PBEsol + defect scattering theory run on Al3V (I4/mmm), Al vacancy, the 4d Al site, D022 structure (remark: not checked against measurements; only the initial slope, as a whole at.% may add far less; may not be converged with the cell's size) finished: average residual resistivity per at.% over crystal directions, dilute limit = 122 μΩ cm per at.%
PBEsol + defect scattering theory run on NiAl (Pm-3m), Pd on Al's site (remark: not checked against measurements) finished: specific residual resistivity (dilute limit) = 4.49 μΩ cm per at.%